Simulation summary

Task: estimate the HSE06 result for YSF (space group C2/m).
Answer: computed least direct gap 3.93 eV and computed band gap with spin-orbit coupling 3.93 eV

Q: What does HSE06 give for MgHgSe2O8 (space group C2/m)?
A: The computed least direct gap is 4.09 eV, the computed band gap with spin-orbit coupling is 3.72 eV and the computed least direct gap with spin-orbit coupling is 4.09 eV.

Task: estimate the r2SCAN+U+rVV10 result for Rb2KTiBr6 (space group Pmmn).
Answer: computed least direct gap 1.60 eV

Q: What does HSE06 give for C13H10CuN2O4 (space group P21)?
A: The computed least direct gap is 3.97 eV.